Relaxed structures from a DFT study of interstitial F at the In core of the 90° Shockley partial in InP (F-43m)

They can include metastable forms and reference structures, such as a clean host or a free molecule. Learned potentials proposed many of the starting structures, and made any amorphous part.

The defect in the dipole's cell (FIn288P288, charge +1), relaxed in r2SCAN:
577
Lattice="20.4103 -20.5032 0.021 22.9027 20.5032 -0.0398 0 0 16.707" pbc="T T T"
P 11.416 -10.663 0.019
P 21.137 -7.26 0.003
P 28.303 -7.268 0.001
In 8.949 -6.37 0.01
In 23.546 -6.396 0.002
In 30.701 -6.432 0.024
P 30.779 -3.866 0.009
P 37.688 -3.928 -0.002
P 8.852 -3.808 0.003
P 23.697 -3.836 -0.002
In 3.958 -2.986 0.002
In 18.938 -2.985 0.001
P 19.384 -0.453 0.003
In 1.083 0.432 -0.002
In 8.198 0.47 0.01
P 36.874 2.939 -0.01
P 22.082 2.993 -0.007
P 15.016 3.113 -0.004
In 17.395 3.907 0.003
In 24.497 3.869 -0.011
P 17.447 6.448 0.008
P 24.604 6.424 -0.005
P 31.884 6.364 0.037
In 19.839 7.286 -0.002
In 27.023 7.27 -0.001
In 34.306 7.256 -0.01
P 12.65 9.797 -0.011
P 19.843 9.836 0.004
P 27.055 9.831 -0.008
In 15.044 10.631 0.035
In 22.238 10.695 -0.01
In 29.473 10.687 0.005
P 22.181 13.253 -0.017
P 29.439 13.252 -0.019
In 17.389 14.027 -0.004
In 24.584 14.103 -0.024
In 19.633 17.495 -0.034
P 3.507 -0.448 0.075
In 31.867 3.784 0.112
P 15.004 13.178 0.089
In 14.568 0.601 0.215
In 33.181 -3.087 0.288
P 33.927 -0.615 0.9
In 12.082 0.593 1.518
P 36 -0.628 1.739
P 12.763 -3.725 1.943
In 12.676 -6.306 2.034
P 30.053 -0.498 2.006
In 25.398 0.447 1.993
In 40.834 0.452 2.034
P 11.439 3.036 2.036
In 6.747 3.91 2.045
In 9.064 7.292 2.039
In 23.218 17.511 2.044
P 22.827 20.057 2.04
P 17.618 -17.503 2.086
In 20.027 -16.643 2.091
P 19.908 -14.09 2.09
P 27.082 -14.05 2.068
In 15.027 -13.262 2.095
In 22.313 -13.235 2.091
P 15.035 -10.683 2.093
P 22.284 -10.68 2.088
P 29.448 -10.674 2.08
In 31.86 -9.895 2.092
In 10.214 -9.761 2.112
In 17.462 -9.821 2.094
In 24.682 -9.815 2.091
P 31.843 -7.359 2.095
P 17.518 -7.255 2.1
P 24.72 -7.262 2.088
P 10.231 -7.172 2.097
In 19.945 -6.403 2.094
In 27.121 -6.423 2.086
P 27.228 -3.865 2.077
P 5.224 -3.81 2.1
P 20.103 -3.843 2.1
In 36.51 -3.141 2.101
In 22.528 -2.966 2.082
In 29.623 -3.039 2.095
In 7.646 -2.908 2.128
In 15.292 -2.929 2.063
P 15.919 -0.44 2.128
P 22.958 -0.427 2.063
In 4.787 0.439 2.118
In 18.295 0.43 2.112
P 4.39 2.983 2.064
P 18.518 2.986 2.09
P 25.715 2.994 2.064
In 35.541 3.725 2.077
In 28.168 3.828 2.073
In 20.911 3.859 2.087
In 13.8 3.952 2.06
P 35.506 6.322 2.066
P 21.01 6.415 2.088
P 28.246 6.395 2.081
P 13.846 6.482 2.089
In 30.678 7.243 2.13
In 16.253 7.268 2.098
In 23.41 7.284 2.085
P 16.247 9.812 2.118
P 23.438 9.843 2.082
P 30.706 9.825 2.093
In 18.637 10.665 2.094
In 25.848 10.701 2.08
P 18.583 13.216 2.094
P 25.812 13.264 2.068
In 20.968 14.087 2.074
In 28.227 14.13 2.073
P 20.833 16.643 2.054
In 34.223 -6.538 2.224
P 7.251 -0.363 2.214
P 33.033 2.886 2.249
P 34.162 -4 2.409
In 32.353 0.418 2.652
P 12.34 -0.427 3.887
P 39.546 -0.439 4.045
In 28.835 0.43 4.038
In 37.07 0.43 3.986
In 11.643 -2.891 4.095
P 26.453 -0.441 4.131
In 1.126 0.438 4.137
P 14.933 2.974 4.128
P 36.843 2.973 4.146
P 7.882 3.106 4.141
In 39.281 3.844 4.126
In 10.27 3.949 4.126
P 10.259 6.487 4.125
P 24.433 16.65 4.136
In 19.631 17.526 4.129
P 21.224 -17.515 4.175
In 23.621 -16.654 4.178
P 16.272 -14.1 4.177
P 23.504 -14.102 4.176
In 18.691 -13.242 4.176
In 25.896 -13.242 4.174
P 11.42 -10.676 4.191
P 18.675 -10.683 4.176
P 25.852 -10.693 4.176
In 28.249 -9.868 4.174
In 13.834 -9.767 4.173
In 21.088 -9.828 4.176
P 21.141 -7.27 4.176
P 28.248 -7.328 4.177
P 13.862 -7.182 4.156
In 30.66 -6.591 4.189
In 16.314 -6.365 4.184
In 23.545 -6.4 4.174
In 9.028 -6.236 4.188
P 30.64 -4.068 4.167
P 37.698 -3.904 4.203
P 16.436 -3.801 4.195
P 23.689 -3.845 4.169
P 9.063 -3.626 4.188
In 3.931 -2.987 4.175
In 18.906 -2.964 4.182
In 26.095 -2.987 4.164
P 3.533 -0.444 4.152
P 19.373 -0.433 4.239
In 14.738 0.403 4.21
In 21.803 0.439 4.179
P 29.36 2.949 4.183
P 22.096 2.99 4.168
In 17.323 3.835 4.168
In 24.512 3.859 4.156
P 17.413 6.393 4.184
P 24.62 6.422 4.165
P 31.88 6.355 4.241
In 34.309 7.24 4.161
In 12.657 7.294 4.175
In 19.809 7.253 4.175
In 27.038 7.283 4.165
P 12.641 9.831 4.178
P 19.829 9.808 4.178
P 27.081 9.853 4.163
In 15.051 10.617 4.214
In 22.224 10.679 4.17
In 29.502 10.734 4.172
P 22.172 13.236 4.162
P 29.508 13.317 4.154
In 17.39 14.044 4.188
In 24.573 14.094 4.154
In 31.851 3.775 4.332
P 15.023 13.155 4.265
In 8.368 0.588 4.359
In 32.926 -3.124 4.489
P 32.254 -0.634 5.128
In 10.846 0.588 5.666
P 30.176 -0.631 5.95
P 36.117 -0.501 6.135
In 40.795 0.435 6.131
In 29.583 -3.125 6.24
In 7.604 -2.921 6.249
In 25.37 0.462 6.246
P 11.438 3.036 6.181
In 6.75 3.896 6.249
In 13.83 3.86 6.228
In 28.134 3.858 6.244
P 13.838 6.414 6.243
In 9.065 7.282 6.226
P 25.799 13.243 6.24
In 20.966 14.092 6.246
In 28.213 14.102 6.235
P 20.824 16.651 6.221
In 23.211 17.52 6.219
P 22.82 20.068 6.164
P 17.591 -17.515 6.256
In 20.007 -16.655 6.258
P 19.897 -14.099 6.266
P 27.081 -14.061 6.273
In 15.069 -13.218 6.267
In 22.304 -13.245 6.263
P 15.051 -10.652 6.257
P 22.275 -10.688 6.267
P 29.449 -10.678 6.264
In 31.854 -9.875 6.292
In 10.217 -9.765 6.277
In 17.478 -9.812 6.263
In 24.673 -9.825 6.261
P 17.531 -7.253 6.257
P 24.706 -7.273 6.266
P 31.843 -7.336 6.301
P 10.231 -7.177 6.272
In 27.109 -6.452 6.27
In 19.955 -6.403 6.263
In 12.671 -6.299 6.266
P 27.192 -3.898 6.264
P 5.196 -3.846 6.252
P 20.11 -3.848 6.258
P 12.741 -3.713 6.277
In 22.533 -2.974 6.26
In 36.502 -3.048 6.274
In 15.252 -2.914 6.304
P 6.982 -0.431 6.275
P 22.966 -0.438 6.261
In 4.613 0.432 6.272
In 18.139 0.434 6.314
P 4.379 2.988 6.252
P 18.494 2.979 6.259
P 25.697 3.006 6.255
In 20.9 3.844 6.252
In 35.634 3.848 6.277
P 21.004 6.403 6.26
P 28.236 6.417 6.261
P 35.555 6.408 6.252
In 16.234 7.248 6.273
In 23.407 7.269 6.252
In 30.665 7.269 6.305
P 16.241 9.795 6.299
P 23.434 9.828 6.255
P 30.702 9.842 6.267
In 18.634 10.648 6.266
In 25.844 10.682 6.25
P 18.588 13.199 6.265
In 34.234 -6.529 6.369
P 15.677 -0.38 6.427
P 33.217 2.942 6.431
P 34.187 -3.986 6.486
In 33.84 0.466 6.824
P 10.575 -0.423 8.059
In 29.134 0.437 8.192
In 37.354 0.406 8.167
P 21.204 -17.517 8.349
In 23.597 -16.648 8.347
In 25.886 -13.195 8.341
P 13.894 -7.224 8.331
P 16.489 -3.843 8.347
In 3.947 -2.998 8.345
In 26.104 -2.959 8.345
In 11.266 -2.899 8.262
P 3.458 -0.465 8.347
P 19.389 -0.454 8.342
P 39.739 -0.453 8.273
P 26.649 -0.432 8.262
In 1.05 0.43 8.325
In 8.182 0.431 8.331
In 21.788 0.445 8.329
P 36.873 2.938 8.344
P 7.936 2.996 8.318
P 22.082 2.993 8.345
P 29.394 2.979 8.312
P 15.012 3.102 8.337
In 10.298 3.905 8.269
In 24.497 3.868 8.341
In 39.285 3.856 8.32
P 10.257 6.445 8.306
P 24.603 6.423 8.347
In 12.661 7.252 8.328
In 34.306 7.256 8.344
P 12.648 9.791 8.342
P 27.054 9.828 8.345
In 22.234 10.691 8.343
P 22.175 13.248 8.336
P 29.437 13.247 8.334
In 17.388 14.026 8.349
In 24.578 14.097 8.327
P 24.439 16.653 8.308
In 19.632 17.494 8.318
P 16.276 -14.088 8.359
P 23.504 -14.093 8.353
In 18.696 -13.234 8.357
P 11.416 -10.663 8.372
P 18.673 -10.673 8.357
P 25.87 -10.65 8.351
In 13.842 -9.795 8.353
In 21.087 -9.82 8.355
In 28.278 -9.826 8.354
P 21.137 -7.26 8.358
P 28.303 -7.271 8.359
In 8.948 -6.371 8.36
In 16.337 -6.396 8.351
In 23.546 -6.396 8.355
In 30.701 -6.433 8.379
P 30.78 -3.867 8.364
P 37.687 -3.93 8.351
P 8.848 -3.812 8.35
P 23.697 -3.835 8.351
In 18.936 -2.985 8.353
In 17.389 3.902 8.35
P 17.443 6.444 8.361
P 31.884 6.364 8.391
In 19.835 7.283 8.35
In 27.023 7.267 8.352
P 19.839 9.832 8.358
In 15.042 10.628 8.386
In 29.472 10.684 8.357
P 15.003 13.175 8.442
In 31.867 3.784 8.466
In 33.181 -3.088 8.642
In 14.566 0.588 8.557
P 33.929 -0.616 9.255
In 12.081 0.597 9.843
P 36.002 -0.629 10.094
P 12.752 -3.705 10.284
In 25.397 0.448 10.346
P 11.453 3.036 10.347
P 17.615 -17.506 10.439
In 20.023 -16.644 10.442
P 19.907 -14.091 10.443
P 27.075 -14.051 10.419
In 15.027 -13.262 10.449
In 22.311 -13.236 10.44
P 15.035 -10.682 10.445
P 22.283 -10.681 10.441
P 29.449 -10.695 10.438
In 31.857 -9.902 10.444
In 17.462 -9.821 10.448
In 24.681 -9.816 10.441
P 31.842 -7.365 10.448
P 24.719 -7.263 10.441
P 10.231 -7.171 10.448
In 19.945 -6.402 10.447
In 27.12 -6.423 10.441
In 12.672 -6.29 10.385
P 27.227 -3.864 10.431
In 22.527 -2.964 10.435
In 29.622 -3.039 10.448
In 15.289 -2.932 10.414
P 30.053 -0.498 10.36
P 7.076 -0.436 10.442
P 22.957 -0.425 10.414
In 4.642 0.424 10.399
In 40.833 0.449 10.389
P 4.372 2.981 10.412
P 18.519 2.989 10.439
P 25.715 2.995 10.417
In 35.541 3.725 10.431
In 28.168 3.828 10.426
In 6.728 3.914 10.356
In 13.816 3.95 10.402
In 20.912 3.859 10.438
P 35.506 6.322 10.42
P 21.009 6.414 10.44
P 28.246 6.395 10.434
P 13.845 6.479 10.438
In 9.069 7.266 10.395
In 16.251 7.268 10.45
In 23.409 7.281 10.438
P 23.434 9.839 10.435
P 30.707 9.825 10.446
In 18.635 10.663 10.448
In 25.844 10.692 10.433
P 18.581 13.215 10.447
P 25.801 13.253 10.421
In 20.966 14.085 10.428
In 28.215 14.11 10.425
P 20.829 16.641 10.408
In 23.214 17.51 10.396
P 22.827 20.057 10.391
In 10.215 -9.76 10.466
P 17.518 -7.254 10.454
P 5.199 -3.833 10.452
P 20.102 -3.841 10.453
In 36.51 -3.143 10.455
In 7.626 -2.964 10.475
P 15.956 -0.452 10.45
In 18.322 0.433 10.457
In 30.678 7.243 10.484
P 16.244 9.811 10.47
In 34.222 -6.541 10.577
P 33.033 2.886 10.603
P 34.162 -4.003 10.763
In 32.353 0.418 11.006
P 12.437 -0.434 12.244
In 37.075 0.429 12.342
P 39.553 -0.439 12.406
In 28.834 0.43 12.392
In 10.309 3.869 12.445
P 21.216 -17.518 12.529
In 23.609 -16.653 12.529
P 16.272 -14.101 12.531
P 23.498 -14.103 12.53
In 18.692 -13.243 12.53
In 25.888 -13.24 12.522
P 11.421 -10.674 12.545
P 18.675 -10.684 12.53
P 25.85 -10.692 12.528
In 28.25 -9.874 12.525
In 13.834 -9.764 12.524
In 21.088 -9.828 12.529
P 21.14 -7.27 12.53
P 28.248 -7.333 12.53
P 13.861 -7.177 12.504
In 30.659 -6.593 12.542
In 16.314 -6.363 12.538
In 23.544 -6.4 12.527
In 9.027 -6.242 12.539
P 30.64 -4.07 12.521
P 16.437 -3.798 12.547
P 23.688 -3.844 12.522
P 9.067 -3.627 12.531
In 3.925 -2.994 12.531
In 18.907 -2.961 12.534
In 26.093 -2.985 12.517
In 11.652 -2.88 12.451
P 3.521 -0.446 12.519
P 26.451 -0.439 12.485
In 1.111 0.434 12.5
In 14.83 0.406 12.535
In 21.808 0.44 12.534
P 29.36 2.95 12.537
P 14.944 2.98 12.48
P 22.096 2.991 12.522
P 36.845 2.972 12.5
P 7.865 3.168 12.5
In 17.334 3.842 12.521
In 39.282 3.842 12.48
In 24.513 3.86 12.51
P 10.252 6.422 12.483
P 17.416 6.398 12.536
P 24.62 6.422 12.519
In 34.309 7.241 12.515
In 12.643 7.277 12.523
In 19.812 7.255 12.528
In 27.038 7.282 12.519
P 12.634 9.816 12.53
P 19.829 9.81 12.531
P 27.081 9.852 12.516
In 22.224 10.679 12.524
In 29.502 10.732 12.526
P 22.17 13.236 12.515
P 29.506 13.316 12.507
In 17.387 14.041 12.542
In 24.571 14.092 12.508
P 24.427 16.648 12.49
In 19.63 17.525 12.484
P 37.697 -3.906 12.557
P 19.377 -0.43 12.595
In 7.712 0.677 12.591
P 31.88 6.355 12.595
In 15.044 10.608 12.566
P 15.02 13.148 12.619
In 31.851 3.776 12.685
In 32.925 -3.125 12.843
F 9.676 0.181 13.032
P 32.254 -0.636 13.481
P 30.176 -0.631 14.303
In 11.376 0.575 14.284
P 36.117 -0.502 14.488
In 40.804 0.435 14.495
P 22.834 20.072 14.542
P 17.593 -17.515 14.612
In 20.009 -16.656 14.616
P 19.897 -14.1 14.621
P 27.074 -14.04 14.629
In 15.069 -13.218 14.619
In 22.303 -13.245 14.621
P 15.052 -10.652 14.608
P 22.274 -10.689 14.621
P 29.451 -10.689 14.614
In 31.853 -9.878 14.644
In 10.217 -9.765 14.631
In 17.478 -9.811 14.617
In 24.672 -9.825 14.614
P 17.531 -7.252 14.611
P 24.705 -7.273 14.618
P 10.23 -7.175 14.626
In 27.108 -6.451 14.62
In 19.955 -6.401 14.616
In 12.674 -6.306 14.618
P 27.191 -3.897 14.616
P 5.202 -3.84 14.608
P 20.109 -3.846 14.611
P 12.749 -3.716 14.628
In 29.583 -3.125 14.593
In 22.533 -2.974 14.613
In 36.502 -3.049 14.628
In 7.622 -2.944 14.591
P 22.964 -0.437 14.62
In 25.369 0.463 14.602
P 4.37 2.988 14.606
P 18.497 2.983 14.616
P 25.696 3.006 14.609
P 11.456 3.082 14.564
In 20.904 3.846 14.607
In 35.634 3.848 14.63
In 6.726 3.928 14.636
In 13.869 3.887 14.587
In 28.134 3.858 14.599
P 13.843 6.432 14.596
P 21.006 6.406 14.614
P 28.236 6.418 14.616
P 35.555 6.408 14.605
In 9.071 7.269 14.574
In 16.243 7.256 14.626
In 23.409 7.271 14.606
P 23.435 9.831 14.609
P 30.702 9.844 14.622
In 18.636 10.651 14.62
In 25.846 10.684 14.604
P 18.59 13.202 14.62
P 25.801 13.246 14.593
In 20.968 14.094 14.601
In 28.214 14.105 14.589
P 20.827 16.653 14.576
In 23.213 17.522 14.577
P 31.842 -7.339 14.654
In 34.234 -6.531 14.722
In 15.262 -2.908 14.658
P 6.952 -0.446 14.701
In 4.563 0.429 14.668
In 18.152 0.438 14.677
In 30.665 7.269 14.659
P 16.242 9.801 14.653
P 34.187 -3.987 14.84
P 15.689 -0.372 14.788
P 33.217 2.942 14.784
In 33.84 0.466 15.176
P 10.578 -0.463 16.459
In 29.134 0.437 16.546
In 37.353 0.407 16.52
In 11.287 -2.95 16.629
P 39.738 -0.453 16.629
P 26.649 -0.432 16.616
P 21.21 -17.517 16.706
In 23.603 -16.649 16.716
P 16.276 -14.087 16.712
P 23.505 -14.093 16.709
In 18.696 -13.233 16.712
In 25.884 -13.189 16.708
P 18.673 -10.673 16.71
P 25.87 -10.644 16.705
In 13.843 -9.799 16.705
In 21.087 -9.82 16.71
In 28.278 -9.822 16.699
P 13.896 -7.229 16.683
In 16.337 -6.395 16.705
P 16.49 -3.841 16.702
In 26.104 -2.959 16.698
In 21.785 0.445 16.689
P 7.939 3.023 16.676
P 29.394 2.978 16.665
In 10.303 3.921 16.676
In 39.286 3.857 16.675
P 10.262 6.457 16.664
In 12.667 7.26 16.689
P 24.45 16.661 16.663
